DFT results

Task: estimate the harmonic transition-state theory on r2SCAN+rVV10//rev-vdW-DF2 result for the reaction Ir(cyclo[CH2CHCHCHCHCH])(EtCp)* → Ir(EtCp)* + cyclo[CH2CHCHCHCHCH]* on Ir(100) (remark: the same calculation in rev-vdW-DF2 missed its lab check on barriers).
Answer: common logarithm of the rate constant of the back reaction in s⁻¹ per site, at 300 °C and unit coverages -4.9

Task: estimate the r2SCAN+rVV10 result for a Fe_{i} center in Al4Sb3As (P-43m, #215) (an ordered alloy).
Answer: d_NN(Fe–Al) at q = +1 2.72 Å

Q: What does HSE06 give for interstitial H near the interface of amorphous Al2O3 on ZnO(11-20) (2.7 Å into the amorphous Al2O3 from interface 1, bonded to 1 O at charge +1, bonded to 2 Al at charge -1) (remark: one site in one model; one charge is only metastable; not converged with the cell's size; this method missed its lab check; includes rebonding)?
A: The configuration coordinate displacement ΔQ for the +1/0 transition is 10.5 amu^½ Å.

Task: estimate the transition-state theory on r2SCAN+rVV10 result for the reaction AsH3(g) + H* → AsH2* + H2(g) (exchange with a surface group; the two bonds swap partners) at a surface Ge atom on H-passivated Ge(001)-(2×1) (2.56 nm² cell) (remark: not checked against measurements).
Answer: base-10 logarithm of the per-site rate (s⁻¹, per free site) of barrier crossing from the gas at 1 Torr and 300 °C -11.5, base-10 logarithm of the per-site rate (s⁻¹, per free site) of barrier crossing from the gas at 1 Torr and 400 °C -9.3, base-10 logarithm of the per-site rate (s⁻¹, per free site) of barrier crossing from the gas at 1 Torr and 500 °C -7.7 and log10 k (s⁻¹) for barrier crossing from the adsorbed state, 300 °C -3.4